zinc blende GaP, substitutional Sn impurity at the P site, charge +1, spin 1, about C3v symmetry, nucleus: P with 4 Ga at 2.34 to 2.36 Å, 3.9 Å from the atom with the most spin, mean of 3 alike; HSE (remark: the ground state is unsure; the isotropic part lacks core polarization); eigenvalue of A(³¹P) closest to zero: -0.09 MHz; intermediate-magnitude principal value of the ³¹P hyperfine tensor: 0.33 MHz; strongest principal phosphorus-31 hyperfine coupling: 10.4 MHz